Simulation summary

formula  case  theory  remark  ¹³C hyperfine A-tensor eigenvalue closest to zero [MHz]  middle principal component of the carbon-13 HFC tensor (ordered by magnitude) [MHz]  ¹³C hyperfine tensor eigenvalue with the largest absolute value [MHz]  core-polarization contribution to the ¹³C isotropic hyperfine coupling constant [MHz]
4H-SiC  B<sub>i</sub> center, 4H polytype, charge 0, spin 1/2, about Cs symmetry, nucleus: C with 1 B at 1.39 Å and 2 Si at 1.77 Å, with the most spin  HSE06  this charge is never the stable one  16.5  17.4  150  -51.2